Calculations on vacancy-trapped phosphorus in cubic Rh (metallic rhodium) in No. 225 (equilibrium vacancies, 1 bar P2, compound formation excluded) with RPBE on rescaled r2SCAN geometries (remark: not checked against measurements; it has a very soft mode at the vacancy, so its vibrations are rough; beyond the dilute limit, so only a formal value) yield a log10 of the solubility in P atoms per host atom (100 °C) of 9.0, a log10 of the solubility in P atoms per host atom (400 °C) of 3.9 and a log10 of the solubility in P atoms per host atom (800 °C) of 1.7.
With r2SCAN+rVV10 on rescaled r2SCAN geometries, we obtain for interstitial P in W in Im-3m (under 1 bar of P2, if no compound forms) (remark: not checked against measurements) a log10 of the solubility in P atoms per host atom (100 °C) of -69.8, a log10 of the solubility in P atoms per host atom (400 °C) of -40.8 and a log10 of the solubility in P atoms per host atom (800 °C) of -27.3.
Calculations on P in an interstitial position in tetragonal CuAl2 (copper dialuminide) in No. 140 (P_PH3 = P_H2 = 1 bar, solid solution only, compounds not considered) with r2SCAN (remark: not checked against measurements) yield a log10 of the solubility in P atoms per host atom (100 °C) of -13.3, a log10 of the solubility in P atoms per host atom (400 °C) of -6.9 and a log10 of the solubility in P atoms per host atom (800 °C) of -3.8.
Calculations on vacancy-trapped phosphorus in hexagonal Ru (ruthenium metal) in No. 194 (equilibrium vacancies, 1 bar P2, compound formation excluded) with RPBE on rescaled r2SCAN geometries (remark: not checked against measurements; beyond the dilute limit, so only a formal value) yield a log10 of the solubility in P atoms per host atom (100 °C) of 0.3 and a log10 of the solubility in P atoms per host atom (400 °C) of -1.3.